a free-standing (211) film of 5 cation layers cut from antipolar orthorhombic (Pbca) HfO2 (indexed on a 10.0 × 5.2 × 5.0 Å cell, with 4 H2O taken up on each face per 89 Å² cell) was studied in PBEsol on r2SCAN+rVV10 geometries (remark: not checked against measurements; sensitive to the arrangement of H), where its magnitude of the difference between its faces' vacuum levels equals 0.20 eV.
a free-standing (101) film of 3 cation layers cut from tetragonal (P42/nmc) Hf0.5Zr0.5O2 (indexed on a 3.6 × 3.6 × 5.2 Å cell, Hf and Zr in alternate planes, with 4 H2O taken up on each face per 45 Å² cell) was studied in HSE06 on r2SCAN+rVV10 geometries (remark: not checked against measurements; it may have no barrier to the lower form; sensitive to the arrangement of H; only metastable), where its magnitude of the difference between its faces' vacuum levels equals 0.04 eV and its change in ionisation energy from the bare film (from the bulk band edge, mean of both faces) equals -1.78 eV.
a free-standing (001) slab of monoclinic (P21/c) ZrO2 with 6 cation layers (after replacement of 1 O with 1 NH per 27 Å² on each of the two surfaces) was studied in r2SCAN on r2SCAN+rVV10 geometries (remark: not checked against measurements; sensitive to the arrangement of H), where its magnitude of the difference between its faces' vacuum levels equals 0.00 eV.